gas-phase protolysis Ru(acac)2(CO)2 + HI → Ru(acac)I(CO)2 + Hacac, Hacac: acetylacetone (enol), acac: acetylacetonate
functional: transition-state theory with Eckart tunneling on r2SCAN-D4//ωB97X-D3(BJ) (ωB97X-V for some structures)
remark: the same calculation in ωB97M-V missed its lab check on rates
log10 k at 100 °C (high-pressure limit, k in cm³ molecule⁻¹ s⁻¹): -21.5
log10 k at 200 °C (high-pressure limit, k in cm³ molecule⁻¹ s⁻¹): -19.8
log10 k at 300 °C (high-pressure limit, k in cm³ molecule⁻¹ s⁻¹): -18.7
log10 k at 400 °C (high-pressure limit, k in cm³ molecule⁻¹ s⁻¹): -17.9

tetragonal zirconium silicate (ZrSiO₄) [I4₁/amd], nearest-neighbor N_O–N_O pair, charge +1, spin 1/2, about C1 symmetry, nucleus: Si with 3 O at 1.60 to 1.61 Å and 1 N at 1.78 Å, 1.78 Å from the atom with the most spin
functional: PBEsol on HSE06 geometries
remark: a lower, rearranged state exists; the isotropic part lacks core polarization
A_iso(²⁹Si): 16.4 MHz
b(²⁹Si) (A∥ = a + 2b): -0.72 MHz

wurtzite gallium nitride [P6₃mc], Be_Ga center, charge 0, spin 1/2, about C3v symmetry, nucleus: Ga with 4 N at 1.93 to 1.95 Å, 1.94 Å from the atom with the most spin, mean of 3 alike
functional: hybrid DFT (HSE06)
remark: the isotropic part lacks core polarization
gallium-69 hyperfine parameter along the principal axis of weakest coupling: -94.8 MHz
⁶⁹Ga principal hyperfine coupling constant (second largest in magnitude): -95.2 MHz
largest-magnitude principal value of the ⁶⁹Ga hyperfine tensor: -96.7 MHz

hexagonal titanium silicon carbide (Ti₃SiC₂) [P6₃/mmc], rhenium diffusion by exchange with a vacancy, substitutional on the Si site, paired with V_Si
functional: DFT (r2SCAN)
Bader charge of Re in the lowest-energy configuration: -1.21 e
local magnetic moment on Re in the most stable configuration: 0 Bohr magnetons
relaxation volume in the lowest-energy state: 5.3 Å³
nearest rhenium-titanium separation in the lowest-energy state: 2.74 Å
nearest rhenium-silicon separation in the lowest-energy state: 2.75 Å

amorphous SiO2 with 4.1 OH per nm², reaction O-H* + O-Ga(OH)2* → (O)2Ga(OH)* + H2O (condensation; following O-H* + GaMe3 → O-GaMe2* + CH4 and then O-GaMe2* + H2O → O-GaMe(OH)* + CH4 and then O-GaMe(OH)* + H2O → O-Ga(OH)2* + CH4; the grafted Ga is bonded to one O and one OH of the surface), 1.45 nm² cell
functional: rev-vdW-DF2//r2SCAN+rVV10
remark: not checked against measurements; one patch of a glass that a learned potential made
activation energy: 0.41 eV
reverse activation energy relative to the adsorbed products: 0.71 eV
largest energy rise from any state to any later state along the reaction coordinate, including product desorption: 1.01 eV

beta-gallium(III) oxide, Sr_Ga center, 6-fold O-coordinated Ga site, mean distance 2.00 Å, total magnetic moment 1 μB for q = 0 and 0 μB for q = -1
functional: DFT (r2SCAN)
remark: the same atoms are lower as another defect; from an extrapolated curve; such barriers missed their lab check, and real ones can be far lower
non-radiative electron-capture barrier by Marcus theory, starting from charge state 0: 1.18 eV

α-Al2O3 [R-3c], Y on Al's site next to Y on Al's site, charge -1, spin 1/2, about C1 symmetry, nucleus: Al with 6 O at 1.81 to 1.99 Å, 4.73 Å from the atom with the most spin
functional: DD-PBE0 on HSE06 geometries
²⁷Al quadrupolar coupling constant: -5.10 MHz
spin density integrated over the atom's Voronoi cell: 0.008 electrons

tetragonal Ti₂CN [I4₁/amd], bound B–vacancy pair, with the vacancy on the N site,, B with 6 Ti neighbours, one C atom relocated onto the N sublattice, energy includes vacancy creation, μ(B) from α-rhombohedral B, μ(N) from pure N
functional: RPBE on rescaled r2SCAN geometries
remark: not checked against measurements
solution energy E_sol excluding zero-point energy: 2.25 eV